Simulation summary

vdW-DF2 gives Ta5Nb3Co8 (Cm) (remark: doubtful: it includes the strain energy of another functional's geometry) a mixing energy relative to TaCo and NbCo in the Cmcm structure of -0.041 meV/atom.